Computed values

formula, case, functional, remark, result
polar orthorhombic (Pca21) HfO2 with Gd on 6.25% of the cation sites and compensating vacancies on 1.56% of the O sites, "(111) film at -2% biaxial strain, one quasi-random Hf30Gd2O63 cell, uniform polarization reversal with the polar and spacer layers swapping roles", r2SCAN+rVV10, this method missed its lab check; real films switch at far lower fields, "intrinsic coercive field from the maximum slope of the switching path, forward 7.8 MV/cm; E_c,int from the path's maximum slope, backward direction 10.3 MV/cm"
indium monophosphide (InP), "Pt-for-In substitution (Pt_{In}), spin magnetic moments of 3 and 2 μB in charge states 0 and -1, respectively", HISS, the spin is unsure; such values missed their lab check, "Franck–Condon relaxation energy in charge state 0 after a vertical transition from charge state -1 0.24 eV; Huang–Rhys factor in charge state 0, starting from the geometry of charge state -1 19; ħω_eff, charge state q = 0, along the 0/-1 configuration coordinate 12 meV; Franck–Condon relaxation energy in charge state -1 after a vertical transition from charge state 0 0.20 eV; Huang–Rhys factor in charge state -1, starting from the geometry of charge state 0 16; ħω_eff, charge state q = -1, along the 0/-1 configuration coordinate 11 meV"